Computed values

Al3Ti in I4/mmm, Zn solute, rich conditions defined by equilibrium with the elemental solids or by vacancy formation energies falling to zero, other intermetallic or compound phases disregarded by RPBE on r2SCAN geometries (remark: the same calculation in r2SCAN missed its lab check; this route is in doubt) => activation energy for Al-vacancy-mediated diffusion at equilibrium under Ti-rich conditions, referenced to the most stable site 2.57 eV, equilibrium activation energy for diffusion by the Al vacancy mechanism, relative to its most stable site (Al-rich limit) 3.08 eV
Al2Cu in I4/mcm, Ti solute, rich conditions defined by equilibrium with the elemental solids or by vacancy formation energies falling to zero, other intermetallic or compound phases disregarded by PBEsol on r2SCAN geometries (remark: the same calculation in r2SCAN missed its lab check) => activation energy for Al-vacancy-mediated diffusion at equilibrium under Cu-rich conditions, referenced to the most stable site 1.86 eV, equilibrium activation energy for diffusion by the Al vacancy mechanism, relative to its most stable site (Al-rich limit) 2.12 eV
Al3Sc in Pm-3m, Ni solute, rich conditions defined by equilibrium with the elemental solids or by vacancy formation energies falling to zero, other intermetallic or compound phases disregarded by RPBE on r2SCAN geometries (remark: the same calculation in r2SCAN missed its lab check) => equilibrium activation energy for diffusion by the Al vacancy mechanism, relative to its most stable site (Al-rich limit) 2.52 eV, activation energy for Al-vacancy-mediated diffusion at equilibrium under Sc-rich conditions, referenced to the most stable site 1.94 eV
AlNi in Pm-3m, W solute, rich conditions defined by equilibrium with the elemental solids or by vacancy formation energies falling to zero, other intermetallic or compound phases disregarded by PBEsol on r2SCAN geometries (remark: the same calculation in r2SCAN missed its lab check) => activation energy for Al-vacancy-mediated diffusion at equilibrium under Ni-rich conditions, referenced to the most stable site 3.20 eV, equilibrium activation energy for diffusion by the Al vacancy mechanism, relative to its most stable site (Al-rich limit) 4.86 eV